Q: What does the Boltzmann equation for a metal (r2SCAN, scaled by Ziman's formula, with PBEsol's spin-orbit correction) give for intermetallic W2Tc3Al (P4/mmm, No. 123)?
A: The phonon-limited resistivity at 77 K from the Ziman formula (r2SCAN, including any spin-orbit correction) is 2.60 μΩ cm.

Task: estimate the DFT (r2SCAN) result for the (112) facet of CaPd2O4 (calcium palladium oxide) (I41/a, No. 88).
Answer: γ_surf 1.3 J m-2

Task: estimate the r2SCAN+U result for n = 2 Ruddlesden–Popper Sr3Ti2O7.
Answer: lattice thermal conductivity along the a axis at 300 K from the Boltzmann transport equation with r2SCAN+U 6.07 W/m-K, b-axis lattice thermal conductivity κ_l at T = 300 K from Boltzmann transport theory at the r²SCAN+U level 6.07 W/m-K, lattice thermal conductivity along the c axis at 300 K (BTE, r2SCAN+U) 3.22 W/m-K, largest eigenvalue of κ_lat (r2SCAN+U, phonon BTE, T = 300 K) 6.07 W/m-K, MFP above which phonons contribute half of κ_L at 300 K from the Boltzmann transport equation with r²SCAN+U 3.6 nm and r2SCAN+U BTE mean phonon thermal conductivity at 300 K neglecting phonon-isotope scattering 5.13 W/m-K

Task: estimate the DFT (r2SCAN) result for the (100) facet of intermetallic Li3ZnAl2 (I41/amd, No. 141).
Answer: work function φ 4.0 eV

Q: What does a photodiode's simulation (drift-diffusion, with HSE06's gap and AMSET on r2SCAN's bands) give for pyrite-type SnO2 (Pa-3)?
A: The product of 3 dB bandwidth and QE is 0.00 GHz.

Task: estimate the hybrid DFT (HSE06) result for Cu2GaAlSe2S2 (C2, No. 5).
Answer: calculated minimum vertical gap between the valence and conduction bands 2.18 eV and calculated band-gap energy (incl. SOC) 2.15 eV

Task: estimate the r2SCAN+rVV10 result for CuBr2 (copper bromide) (C2/m, No. 12).
Answer: G 11 GPa and Young's modulus 28 GPa

Q: What does DFT (r2SCAN) give for Cu6MnNbSe8 (F-43m)?
A: The thermal-conductivity-weighted median phonon mean free path at 300 K from r2SCAN BTE calculations is 109.7 nm and the four-phonon (4ph) share of scattering among the phonons responsible for heat transport at 300 K from the Peierls–Boltzmann equation in r2SCAN is 13.6 %.